Simulation summary

- WZrSi₂ (No. 26): DFT (r2SCAN) formation energy -0.35 eV atom⁻¹
- Pb2HfTiO6 (Amm2): DFT (PBEsol) formation energy -2.53 eV atom⁻¹
- Ge₂SbGaTe₅ (No. 156): MS2 (remark: doubtful: it includes the strain energy of another functional's geometry) formation energy -0.11 eV atom⁻¹
- Janus SnSSe (P3m1): DFT (LDA) formation energy -0.46 eV atom⁻¹